Simulation summary

Au2InSn (P-3m1, #164), superlattice, 2/2 stacking; PET-OMAD-S (machine-learned potential); B0: 85 GPa
MgCoNiIn (F-43m, #216); DFT-HSE06; calculated energy band gap: 0.00 eV
La2C2N4BrCl (Pm, #6), superlattice, 1/1 stacking; DFT-PBEsol; hole eff. mass (directional harmonic avg.): 5.034 m₀
SnSeS (P3m1, #156), superlattice, 4/4 stacking; GLLB-SC; hole eff. mass (directional harmonic avg.): 0.576 m₀
Zr3CuAuIn (Pmma, #51), superlattice, 2/2 stacking; DFT-r2SCAN; mean separation ⟨d⟩ between copper and its 12 closest neighbors: 2.952 Å
silver indium selenide (R3m, #160); mTASK; average DOS within approximately ±0.4 eV of the Fermi level: 0.120 states/eV per atom
ordered Fe3Al0.5Ga0.5 (Pmmn, #59), superlattice, 2/2 stacking; TASK; average DOS within approximately ±0.4 eV of the Fermi level: 0.672 states/eV per atom; spin polarisation near the Fermi level: -57.01 %; largest atomic spin magnetic moment: 2.664 μB
BiSbNb2O8 (Cm, #8), superlattice, 2/2 stacking; DFT-r2SCAN; crystallographic density Dx: 6.434 g cm⁻³; mean NN distance: 1.995 Å; unit-cell edge length a: 15.13 Å; unit-cell edge length b: 3.896 Å; c-axis lattice parameter: 11.29 Å; angle β between the conventional lattice vectors a and c: 90.09 deg
SrMgCoGa2 (P4/mmm); MACE-MPA-0 (machine-learned potential); elastic stiffness c44: 15.61 GPa; frequency of the highest optical mode at Γ in the computed cell: 351.8 1/cm; ν (Hill average): 0.252; polycrystalline P-wave velocity: 4.509 km/s; polycrystalline shear wave velocity: 2.596 km/s; θD from elastic constants: 309.7 K
tin monoxide (Pmn2_1, #31); r2SCAN+rVV10; average electron effective mass: 0.34 m₀
W4BC (P2/c, #13), superlattice, 1/1 stacking; DFT-HSE06 (remark: doubtful: it includes the strain energy of another functional's geometry); formation enthalpy: -0.07 eV/atom
SnMgSeTe (P6_3mc, #186); DFT-HSE06; unit-cell edge length a: 4.239 Å; c-axis lattice parameter: 16.29 Å; crystallographic density Dx: 4.579 g cm⁻³; mean NN distance: 2.754 Å; mean separation ⟨d⟩ between tin and its 3 closest neighbors: 2.960 Å
Sc2AlGaN4 (Pm, #6), superlattice, 1/1 stacking; r2SCANh; calculated energy band gap: 3.89 eV
ZrTl6 (Fm-3m); DFT-r2SCAN; mean atomic volume: 28.2 Å3/atom
ZrTa3AlSn (Aem2, #39), superlattice, 1/1 stacking; SevenNet-0 (machine-learned potential); formation enthalpy: -0.03 eV/atom
Ni2TeSe6 (P-31m, #162); DFT-PBEsol; average DOS within approximately ±0.4 eV of the Fermi level: 0.550 states/eV per atom
Sc3Zr (P2_1/m, #11); DFT-r2SCAN; mean separation ⟨d⟩ between zirconium and its 12 closest neighbors: 3.238 Å
BaSrCu2Si4 (C2/m, #12), superlattice, 2/2 stacking; DFT-HSE06; mean atomic volume: 20.3 Å3/atom
Mg2GeSiN4 (I-4, #82); PET-OMat-S (machine-learned potential); elastic stiffness c44: 143.6 GPa; frequency of the highest optical mode at Γ in the computed cell: 788.3 1/cm; ν (Hill average): 0.262; polycrystalline P-wave velocity: 8.546 km/s; polycrystalline shear wave velocity: 4.855 km/s; θD from elastic constants: 713.4 K
TaNbMn2Ni4 (P4/mmm, #123), superlattice, 1/1 stacking; PET-OMat-S (machine-learned potential); mean atomic volume: 12.7 Å3/atom
SrCaNb2O6 (P4/mmm, #123), superlattice, 1/1 stacking; vdW-DF-cx (remark: doubtful: it includes the strain energy of another functional's geometry); formation enthalpy: -3.09 eV/atom
TiNi2Pt2 (P2/c, #13), superlattice, 2/2 stacking; r2SCAN+rVV10; net magnetization: 0.27 μB per atom
ZnInPO (Pmc2_1, #26); DFT-HSE06 (remark: doubtful); calculated energy band gap: 0.43 eV
Cs2PdBiSb (C2/m, #12), superlattice, 2/2 stacking; SG4; formation enthalpy: -0.41 eV/atom